Computed values

| compound | case | functional | remark | transition-state level, with the zero of energy at the separated reactants [eV] | activation barrier from the adsorbed state [eV] | TS energy on the inhibited surface relative to that on the uninhibited surface, each at its best site [eV] |
|---|---|---|---|---|---|---|
| amorphous Al₂O₃ with 7.2 OH per 100 Å² of surface | reaction O-H* + MoCp2H2 → O-MoH2(C5H5)* + CpH (MoCp2H2 = bis(cyclopentadienyl)dihydridomolybdenum) at a full inhibitor layer of acetic acid (bound by AcOH + OH* → C2H3O2* + H2O; 5.4 per nm²), less one molecule per cell,, supercell area of 1.11 nm² | HSE06-D3(BJ)//r2SCAN+rVV10 | not checked against measurements; a higher saddle may lie on the way; an unconfirmed saddle; one patch of a glass that a learned potential made; the reference layer relaxed to a lower form; the slab has a lower form | 3.43 | 4.29 | 2.78 |